1. Fm-3m LiF(100) on P63mc BeO(10-10): r²SCAN+rVV10 work of separation per unit area 0.863 J/m2, shortest interfacial contact distance 1.61 Å, dipole-induced potential shift at the interface -1.06 eV